{"compound": "interstitial hydrogen in amorphous gallium zinc oxide (Ga:Zn = 1:1)", "system": "N = 162 atoms, sample 7", "method": "r²SCAN + transition-state theory", "remark": "a learned potential made the glass; the activation energy is too high, to judge by measurements", "base-10 logarithm of the defect diffusivity in cm²/s at 100 °C in the +1 charge state": -18.6, "base-10 logarithm of the defect diffusivity in cm²/s at 200 °C in the +1 charge state": -15.0, "base-10 logarithm of the defect diffusivity in cm²/s at 300 °C in the +1 charge state": -12.6, "base-10 logarithm of the defect diffusivity in cm²/s at 400 °C in the +1 charge state": -11.0}
{"compound": "first intermediate in the aqueous cleavage of the Si-Ge bond of Si(GeH3)2F-GeH3 (a cluster model of SiGe) by F⁻", "system": "3 further explicit waters, etchant at 1 mol/L, associative path; at this point: adduct", "method": "B3LYP-D4/C-PCM", "Si-Ge bond distance (bond to the leaving group) [Å]": 2.395}
{"compound": "hydroxylated (101) face of α-cristobalite (SiO2) bearing 4.9 Q³ silanols per nm²", "system": "etch step (*O)2Si(OH)2 + HF(g) → (*O)SiF(OH)2 + *OH (HF breaking the Si-O back bond; once the site has reacted with 1 H2O), cell area 1.63 nm²", "method": "r²SCAN+rVV10", "newly formed Si–F bond distance in the product state [Å]": 1.58, "newly formed O–H bond distance in the product state [Å]": 0.96}
{"compound": "Al0.75Sc0.25N (wurtzite), Mg content 4.17% and Zr content 4.17% of cation sites", "system": "no applied stress, one SQS realization with cell contents Al32Sc12Zr2Mg2N48", "method": "DFT-r2SCAN", "remark": "the same calculation in r2SCAN+rVV10 missed its lab check", "thickness coupling coefficient kt² [%]": 17.2}